First-principles data

Formula, Symmetry, Case, Functional, Remark, "Thermal conductivity (lattice part, 200 K) [W/(m·K)]", "Thermal conductivity (lattice part, 400 K) [W/(m·K)]", "Thermal conductivity (lattice part, 600 K) [W/(m·K)]"
zinc-blende GaAs, F-43m, "La on Ga's site, neutral, La relaxed off the site, 1e20 defects/cm³", PBEsol (partly with r²SCAN force constants) + T-matrix and Boltzmann transport, "the same calculation in r2SCAN missed its lab check; from a small supercell, whose images affect the defect strongly", 20.5, 12.4, 9.07
4H-silicon carbide, "P63mc, no. 186", "antimony replacing silicon (Sb(Si)), polytype 4H, site Si_h, q = +1, N_def = 1E20 cm^-3, carrier scattering excluded, direction-averaged", HSE06 (partly with r²SCAN force constants) + T-matrix and Boltzmann transport, "the same calculation in r2SCAN missed its lab check on dopants that give free carriers; the defect's scattering is probably a little low; from a small supercell, whose images affect the defect strongly", 261, 133, 93.0
wurtzite aluminum nitride, -, "carbon replacing aluminum (C(Al)), orientationally averaged, 1×10²⁰ cm⁻³ defects in the -1 charge state, C displaced from the lattice site on relaxation, without phonon–carrier scattering", PBEsol (partly with r²SCAN force constants) + T-matrix and Boltzmann transport, the same calculation in r2SCAN missed its lab check on dopants that give free carriers; the defect's scattering is probably a little low, 253, 122, 84.2
carbon (C), "Fd-3m, no. 227", "substitutional molybdenum impurity (Mo(C)), q = +1, S = 1/2, n_def = 1 × 10²⁰ cm⁻³, no scattering by free electrons or holes", HSE06 (partly with r²SCAN force constants) + T-matrix and Boltzmann transport, "the same calculation in r2SCAN missed its lab check on dopants that give free carriers; leaves out scattering by the defect's spin or reorientation; rough, as its electronic state depends on the k-points", 334, 361, 360
indium gallium zinc oxide (ZnInGaO4), "R3m, no. 160", "germanium replacing gallium (Ge(Ga)), orientationally averaged, ordered configuration, 1×10²⁰ cm⁻³ defects in the +1 charge state, without scattering by free carriers", HSE06 (partly with r²SCAN force constants) + T-matrix and Boltzmann transport, "the same calculation in r2SCAN missed its lab check on dopants that give free carriers; the defect's scattering is probably a little low; the real, disordered material conducts heat much less well", 43.4, 17.5, 10.9